Simulation summary

orthorhombic Ga2Pt2Mg (102) surface in Pmmn, No. 59 / r2SCAN / E_surf: 1.1 J m⁻²
rhombohedral TaInMg2O6 in R3, No. 146, neutral V_Ta defect / r2SCAN / ΔM_tot per vacancy: 1 μ_B
orthorhombic Zn3Rb2GeAs4 in C222, No. 21 / r2SCAN / bulk elastic modulus: 32 GPa
tetragonal SnHg2Gd in P4/mmm, No. 123 / r2SCAN / bulk elastic modulus: 64 GPa
YHf3N in Pmn21 / r2SCAN / mass per unit volume: 10.54 g/cm³ / decomposition energy (negative if stable): 119 meV per atom / E_coh: 6.32 eV per atom / density of states at the Fermi level: 0.59 per eV per atom
rhombohedral Y4As3 in R-3m, No. 166 / r2SCAN / bulk elastic modulus: 64 GPa
monoclinic CdAg2GeS4 in Pc, No. 7 / HSE06 with spin-orbit coupling where it matters, at 300 K / valence-band DOS effective mass md* from HSE06: 1.94 m_e
Y3Si6N11 in P4bm, (110) surface / r²SCAN+rVV10 / E_vac − E_CBM (semilocal DFT): 0.45 eV / E_vac − E_VBM (semilocal DFT): 3.91 eV
triclinic In7CoCu16O32 in P1, No. 1 / r²SCAN+U / ΔEf: -1.1 eV per atom
tetragonal Ca3Al2O6 (C3A) in I4/mmm, No. 139 / r2SCAN / ε_elec from r2SCAN: 3.38
Mg2SeS in R-3m / r²SCAN+rVV10 / mass per unit volume: 3.51 g/cm³ / decomposition energy (negative if stable): 13 meV per atom / E_coh: 3.93 eV per atom
Ta2Ni7 in C2/m, (001) surface, no spin / r2SCAN / E_surf: 2.7 J m⁻²
tetragonal Ti4SrBa3O12 in I4mm, No. 107 / G0W0@r²SCAN / calculated electronic energy gap Eg in the G0W0 approximation: 3.56 eV
cubic Pt2CuSe4 in Fd-3m, No. 227 / r²SCAN+rVV10 / bulk elastic modulus: 97 GPa
orthorhombic Ga3Ni2La3 in Cmcm, No. 63 / r2SCAN / surface energy γ of the lowest-energy face in its most stable termination: 0.65 J m⁻² / work function ϕ of the energetically favoured termination of the easiest-to-form crystal face: 2.34 eV
Hf2CS MAX phase (0001) surface in P63/mmc, No. 194 / r2SCAN / adsorption energy of the undissociated H2O molecule with the r²SCAN meta-GGA: -1.49 eV
triclinic Mn5Mg4Te3O18 (10-2) surface in P-1, No. 2 / r2SCAN / E_surf: 1.1 J m⁻²
hexagonal InEu3 in P63/mmc, No. 194 / r²SCAN+rVV10 / V/N: 32 Å³ per atom
triclinic CuHo2Si4O12 in P-1, No. 2 / r2SCAN / ΔEf: -3.1 eV per atom
orthorhombic WTmC2 in Pnma, No. 62 / r2SCAN (remark: 4f levels left out) / calculated bandgap: 0.0 eV
monoclinic CrPdTe4 in P2/m, No. 10 / r2SCAN / highest magnetic moment on any atom: 3.04 μ_B / volume magnetization μ0M: 0.00 T / absolute spin polarisation at the Fermi level: 0.00 % / ferromagnetic stabilization energy relative to the lowest competing magnetic order: -22 meV per magnetic atom
hexagonal Mg15Th in P-6m2, No. 187 / r2SCAN / ΔEf: 0.0 eV per atom
hexagonal Al3LaGe3 in P63/mmc, No. 194 / r²SCAN, from the Fermi surface / directionally averaged Drude plasma energy: 1.31 eV
AsTe in Fm-3m / r2SCAN / minimum swap energy ΔE_swap over pairs of unlike atoms: 0.13 eV